First-principles data

Ru2Al3 (space group I4/mmm, No. 139), unsupported (110) film with a thickness of 1.31 nm, made, 6-layer slab at 300 K, current in the [1-1-1] direction | RPBE on rescaled r2SCAN geometries (remark: not checked against measurements) | ballistic conductance per unit width: 6.75 G₀/nm | ballistic electrical conductance divided by cross-section area: 0.396 ×10¹⁵ S/m² | area-normalized ballistic conductance relative to bulk: 1.23 | conductivity relative to bulk at the same constant relaxation time: 0.875
GaP (space group F-43m, No. 216), Si_P at the Ga core of the 90° Shockley partial dislocation, Burgers vector 1/6⟨112⟩, line along ⟨110⟩, glide plane (111), core structure: glide set, with the double-period reconstruction, one defect per 15.4 Å of line | HSE06 on r2SCAN geometries (remark: the same calculation in r2SCAN missed its lab check in Si; only the best place tried, as it's hardly bound or is repelled; includes the potential of a charged line, which depends on the cell) | defect–dislocation binding energy at midgap EF, q = +1 at the core and q = -1 in the bulk, positive for attraction: 0.26 eV
O vacancy with added 2 H near the interface of SiO2 on Si0.75Ge0.25(110) strained to Si, in the amorphous SiO2, 0.3 Å away from interface 1 | HSE (remark: one site in one model; the passivant doesn't stay bonded at the defect) | net spin magnetic moment in charge state +1: 1 Bohr magnetons | maximum Hirshfeld spin moment on a single atom (Si), charge state +1: 0.26 Bohr magnetons
La-substituted Pbca HfO2 (antipolar orthorhombic), La/(all cations) = 6.25%, compensating O vacancy site fraction = 1.56%, epitaxial constraint: polar phase (001), biaxial strain +3%, orientation of lowest energy for this phase, 1 SQS, Hf30La2O63 | LDA (remark: not checked against measurements) | short lattice constant of the pseudocubic cell: 4.859 angstrom | middle pseudocubic lattice parameter: 5.153 angstrom | longest edge of the pseudocubic cell: 5.368 angstrom
P at a subsurface interstitial site of Mo(111), 1.9 P atoms/nm², lowest-energy site 2.15–4.3 Å below the surface | RPBE on rescaled rev-vdW-DF2 geometries (remark: the same calculation in rev-vdW-DF2 missed its lab check on pure metals; run without spin, though it may be magnetic; metastable, as a structure with a displaced host atom lies over 1 eV lower) | phosphorus absorption energy (gas reference: PH3 minus 3/2 H2, negative for exothermic uptake): 3.29 eV | relative energy (on-surface phosphorus taken as zero): 5.42 eV
bare GaAs(110) surface, surface Ga atom (bonded to 3 As, and to O of the adsorbate; 0.5 Å below the adsorbate-free surface's top heavy atom) beside intact adsorbed iPrOH, θ = 0.74 nm⁻² | PBEsol ΔSCF on r2SCAN+rVV10 geometries (remark: its lab check passed, but had no case like this) | XPS chemical shift of Ga 2p3/2 from the substrate component: 0.16 eV
N dangling bond (backed by three Al) near the interface of Al2O3 on Al0.25Ga0.75N(0001), 1.1 Å into the Al0.25Ga0.75N from interface 2, the N face, (000-1), of Al0.25Ga0.75N against Al2O3, total charge 0, reaction: N-H → bare N + H on a nearby anion | RPBE + transition-state theory with a kT/h prefactor (remark: one path at one site in one model; not checked against measurements) | log10(kf/s⁻¹) with zero-point energy correction at 125 °C: -2.5 | log10(kf/s⁻¹) with zero-point energy correction at 400 °C: 4.0
V_O–NH complex near the a-SiO2/a-InGaZnO4 interface (model 2), in the amorphous InGaZnO4, 1.3 Å away from interface 2 | HSE (remark: one site in one model; one charge is only metastable; the glass itself may hold the carrier; the passivant doesn't stay bonded at the defect; the defect moves or rebonds away from this site; a nearby site is lower; a lower state of another sort isn't counted; includes a wider rearrangement of the stack; an unsure charge correction; this method missed its lab check) | trap energy ET − EV for the +4/+3 transition, with respect to the a-InGaZnO4 valence band: 3.34 eV
splitting of an adsorbed CH2C(C)C(C)CH2 molecule into 2 CH2CC adspecies on Al/Ru-terminated RuAl(110) | rev-vdW-DF2 | C···C distance in the TS, breaking bond: 2.41 angstrom | modulus of the imaginary harmonic frequency of the transition structure on a rigid slab: 221 cm⁻¹ | net Bader charge of the adsorbate at the transition state: -1.69 e | zero-point energy contribution to the forward activation barrier: -0.08 eV
SiClF3(ads) → SiClF2(ads) + F(ads) on Ti5Si3(0001) with mixed Si/Ti termination | harmonic transition-state theory on r2SCAN+rVV10//rev-vdW-DF2 (remark: the same calculation in rev-vdW-DF2 missed its lab check on barriers; run without spin, with rev-vdW-DF2's change with spin added; the program warned about an electronic state; the barrier may be too low, as DFT didn't follow the whole path) | base-10 logarithm of the forward reaction rate constant in s⁻¹ at 200 °C: 11.0 | base-10 logarithm of the forward reaction rate constant in s⁻¹ at 300 °C: 11.3 | base-10 logarithm of the forward reaction rate constant in s⁻¹ at 400 °C: 11.6 | common logarithm of the rate constant of the back reaction in s⁻¹ per site, at 300 °C and unit coverages: -1.6 | log10 of the reactive sticking coefficient at 300 °C: 0.0
AlN, Ti–Mg complex (TiAl–MgAl), Q = -1, S = 1/2, point group ~Cs | HSE | total aluminum spin population: 0.05 electrons | total magnesium spin population: 0.00 electrons | total nitrogen spin population: 0.07 electrons | total titanium spin population: 0.87 electrons
α-AlF3, (11-20) surface, reaction AlI2* + F* + HI(g) → AlI3* + HF(g) at a top Al atom (originally bonded to 5 F), 1.39 nm² surface cell | rev-vdW-DF2//r2SCAN+rVV10 (remark: not checked against measurements; a state may be metastable) | energy of reaction for ligand uptake: 1.25 eV
aqueous [Sn(C6H4O2)(OH)]⁻, trigonal pyramidal, singlet, ligand bound by 2 phenolic O; ligand, in any protonation state: catecholate | ωB97M-V/SMD//B3LYP-D4 with 12 explicit outer waters | total outer-water charge (IAO): -0.35 e
Si(110) surface with all other sites capped by H, band of the As-H stretch of AsH2 bonded to Ge (one mode per cell) at the reacting site after the step AsH3(g) → AsH2* + H* (at two bonded surface atoms (bare Ge and bare Ge)), cell area 1.3 nm² | GGA-PBEsol (remark: the product may have lower forms) | average bond length for the stretching mode: 1.529 angstrom
6-atom rhenium cluster supported on β-Si3N4(10-10) bearing 4.5 NH2 and 4.5 NH per square nanometre, lowest-energy isomer identified, without surface reaction | HSE06+D3(BJ)//r2SCAN+rVV10 (remark: the same calculation in r2SCAN+rVV10 missed its lab check; may include a change of the surface itself) | cluster binding energy per atom vs. separated adatoms on the surface (positive = bound): 3.73 eV | average energy per atom needed to remove all atoms of the cluster from the surface to vacuum as free atoms: 4.48 eV
the aqueous cleavage of the In-O bond of InCl2(H2O)-OIn(OH)2(H2O) (a cluster model of In2O3) by H3PO4, 3 further explicit waters, etchant at 1 mol/L, a path on which the metal first binds the new group | ωB97M-V/SMD//B3LYP-D4 (remark: this method missed its lab check; the metal has fewer neighbors than in many solids, so may react far more easily than its film; the metal may hold too few waters; ωB97M-V's barriers on metals are below measured ones; forms with a further bridge, which can be much lower, were left out) | gas-phase electronic contribution to ΔG‡ at 25 °C: -82.7 kJ mol⁻¹ | contribution of implicit solvation to the free energy of activation at 25 °C: 118.8 kJ mol⁻¹ | ZPE contribution to ΔG‡ at 25 °C: -4.5 kJ mol⁻¹ | ΔH_therm contribution to ΔG‡(25 °C): -3.9 kJ mol⁻¹ | entropic contribution (−TΔS‡) to the Gibbs free energy of activation at 25 °C: 8.4 kJ mol⁻¹
dissociation of SiBr2Cl* into SiBr2* and Cl* on the Si-terminated HfSi(210) surface (lattice parameters b < c < a) | RPBE//rev-vdW-DF2 (remark: not checked against measurements) | surface reaction energy ΔE, each adsorbate in its own cell: -0.31 eV
Os2Al3 (space group I4/mmm, No. 139), unsupported (110) film with a thickness of 2.2 nm, made, 10-layer slab | PBEsol on rescaled r2SCAN geometries (remark: this method missed its lab check on elements' work functions) | work function Φ: 4.92 eV
5-atom Sn cluster on the bare TaC(100) surface, lowest-energy isomer identified, without surface reaction | GGA-PBEsol (remark: the same calculation in r2SCAN+rVV10 missed its lab check; a larger cell may hold a lower, longer shape) | cluster binding energy per atom vs. separated adatoms on the surface (positive = bound): 0.07 eV | binding energy of one atom to the rest of the adsorbed cluster, relative to an isolated adatom (positive if bound): 0.06 eV | E_3 + E_2 − EN (adsorbed clusters, N the total number of atoms): -0.04 eV
SWSe/SeWS bilayer of Janus WSSe in the AbA BcB configuration, P⊥ = 8 GPa, sites bottom → top, anions uppercase | r2SCAN+rVV10 (remark: not checked against measurements) | valence band maximum at the Γ point with respect to the top-surface vacuum level: -5.578 eV | contribution of layer 1 from the bottom to the valence band maximum: 43 % | contribution of layer 2 from the bottom to the valence band maximum: 57 % | CBM energy at the K point referenced to the top-surface vacuum level: -4.375 eV | proportion of the conduction-band-edge state localised in layer 1 from the bottom: 100 % | proportion of the conduction-band-edge state localised in layer 2 from the bottom: 0.00 %
P63mc phase of ZnO incorporating 1.2×10²¹ Bi atoms per cm³ in place of 2.78% of its Zn atoms, neutral dopants in a periodic supercell, undoped r2SCAN lattice parameters, without SOC | r²SCAN (remark: not checked against measurements) | Ē(Bi p, CB) − E_VBM: 3.76 eV | bottom of the Bi p level in the conduction band (above the valence band edge): 3.63 eV | top of the Bi-p-derived conduction-band states above the valence band maximum: 4.11 eV | occupation of the Bi p level in the conduction band: 0.0 % | share on Bi of the Bi p level in the conduction band: 31 %
gaseous Ge(dmamp)2, name: bis(1-dimethylamino-2-methyl-2-propoxo)germanium | binary-encounter-Bethe (BEB) theory on G0W0 levels//ωB97X-D3(BJ) (remark: not checked against measurements) | electron impact energy at maximum σ_ion: 74 eV
a free-standing (110) film of 10 cation layers cut from rock salt (Fm-3m) GaN, 2×2 cell, with 5 H2O taken up on each face per 50 Å² cell | r2SCAN+rVV10 (remark: not checked against measurements) | surface excess stress parallel to the cell edge of length 5.96 Å (positive values indicate tension): -3.94 N/m | tension-positive surface stress at right angles to the cell's 5.96 Å side: -1.41 N/m | absolute shear surface stress along the 5.96 Å lattice vector: 0.01 N/m
a-InGaZnO4 with 6.9 surface OH sites per nm², band of the C-N stretch of NH bonded to C and Si (mixed with the rock of CH3 bonded to C; Si-N stretch of NH bonded to C and Si; one mode per cell) at the reacting site before the step O-SiH2(NHtBu)* + H2O → O-SiH2(OH)* + tBuNH2 (earlier: SiH2(NHtBu)2 binds at O-H and loses NHtBu as tBuNH2), cell area 1.2 nm² | rev-vdW-DF2 (remark: not checked against measurements; one small patch, and a learned potential made the glass) | infrared intensity per cell for polarization perpendicular to the surface: 3.7 km/mol
pristine monoclinic HfO2(001), C atom (in C6H15O3Si; bonded to 3 H and C; one of 3 alike) of reacted Si(OEt)4 (split into C6H15O3Si (on Hf and O) and C2H5O (on Hf)), θ = 0.95 nm⁻² | PBEsol ΔSCF on r2SCAN+rVV10 geometries (remark: its lab check passed, but had no case like this; the surface is metastable, as it has a lower form; other products may be lower) | binding energy Eb of the carbon 1s level with respect to the vacuum level of the surface without adsorbates (calibrated to one measured line): 291.04 eV
4H-SiC (space group P63mc, No. 186), Cl interstitial (Cl(i)), 4H host, orientation-averaged, defect in the +1 charge state, scattering by free electrons and holes omitted | PBEsol (partly with r2SCAN force constants) + T-matrix and Boltzmann transport (remark: the same calculation in r2SCAN missed its lab check on dopants that give free carriers; the defect's scattering is probably a little low) | 300 K lattice thermal conductivity at a defect density of 1E17 cm-3: 424 W m-1 K-1 | lattice thermal conductivity at room temperature for a defect concentration of 1 × 10¹⁸ cm⁻³: 411 W m-1 K-1 | kL (300 K, defect conc. 1e19 cm⁻³): 343 W m-1 K-1 | phononic thermal conductivity at room temperature with 1 × 10²⁰ defects per cubic centimeter: 198 W m-1 K-1 | lattice thermal conductivity κL (300 K, 1e21 defects/cm³): 90.3 W m-1 K-1
aqueous oxidation of the Si-Si bond of SiF-Si across the dimer of a nine-atom cage cut from Si(100) and capped with H (a cluster model of silicon) by HO2⁻, microsolvated by 3 additional H2O, c(etchant) = 1 mol/L, oxidation in multiple steps | r2SCAN-D4/SMD//B3LYP-D4 (remark: this method missed its lab check; no saddle was found, so a constrained structure stands in for it) | ΔG_TS1 relative to the sum of the isolated reactants (Si–O bond making, T = 25 °C): 26.3 kJ mol⁻¹
MgO, Hg incorporated on the Mg sublattice (HgMg), net spin moment: 2 μB for charge +2, 1 μB for charge +1 | DD-r2SCAN + one-dimensional multiphonon theory with HSE06 coupling (remark: other routes probably dominate; depends on where the coupling is taken; such values missed their lab check badly, and real capture can be far faster) | σp (direct multiphonon, 300 K, q = +1): 1.8e-21 cm²
HfSiO4 (space group I41/amd), Fe on Hf's site, net spin 6 μB at charge 0 and 5 μB at charge -1 | HSE (remark: the spin is unsure; from an extrapolated curve; such values missed their lab check) | lattice relaxation energy in charge state 0, starting from the relaxed structure of charge state -1: 0.92 eV | Huang–Rhys factor for lattice relaxation after the charge-state change -1 → 0, evaluated in charge state 0: 24
amorphous In-Zn oxide (In:Zn = 2:1), In atom (bonded to 5 O; to 6 O without the defect; 2.57 Å from the defect) at interstitial H (charge +1; as a hydroxyl; nearest metals Zn at 2.5 Å, In at 2.6 Å, In at 2.7 Å, In at 3.1 Å and Zn at 3.1 Å) | LAK on r2SCAN geometries (remark: such values missed their lab check, which had only other elements; a learned potential made the glass; includes a lasting rearrangement of the glass) | QCC C_Q for In-115: -186 MHz
F impurity at the Sigma 11 (113) symmetric tilt boundary about [1-10] in fcc Au, replacing Au at the most compressed boundary site, coverage of one solute atom per 0.71 nm² | r²SCAN (remark: this method missed its lab check) | energy change on moving the solute from a substitutional site in bulk Au to the segregation site: 0.00 eV
a-InZnO (In:Zn = 1:3), O atom (neighbours Zn at 1.94 Å (which has 4 O), Zn at 1.98 Å (4 O), In at 2.14 Å (5 O), In at 2.49 Å (6 O); 2.4 Å from the defect) at interstitial H (charge -1; as H on metal; nearest metals Zn at 1.7 Å, In at 1.9 Å, Zn at 2.2 Å, In at 2.5 Å and Zn at 2.9 Å) | HSE06 ΔSCF on r2SCAN geometries (remark: not checked against measurements; a learned potential made the glass; usually not the lowest form at this charge; without the cell's charged background, about 0.2 eV higher per unit of positive charge) | ΔBE(O 1s) relative to the O mean in the defect-free film: -0.54 eV